First-principles data

At the DFT-LDA level, Ca,W-codoped polar orthorhombic ZrO2 (Pca2₁) with 6.25% Ca and 6.25% W on the cation sites (zero pressure, single Zr28Ca2W2O64 SQS realization, uniform (no nucleation or domain walls) switching via Pbcm with through-plane O displacement past the cations) (remark: not checked against measurements) shows an energy barrier for polarization reversal of 121.2 meV per formula unit, a total energy change on polarization reversal with the dopant configuration frozen of 0.0 meV per formula unit and a half of the polarisation reversal 2P_s along the c-axis of 66.7 μC cm⁻².
At the RPBE//rev-vdW-DF2 level, the reaction Ni(Me-amd)2* → Ni(CH3NC(CH3)NCH2)(Me-amd)* + H* on Al/Ni-terminated NiAl(110) precovered with 2.4 Me-amd per nm² (1.64 nm² cell, Me-amd: N,N'-dimethylacetamidinate) (remark: an adsorbed state may be short-lived; the reactant is unbound in this method, so this means little) shows a transition-state energy relative to the adsorbed reactant of 1.42 eV.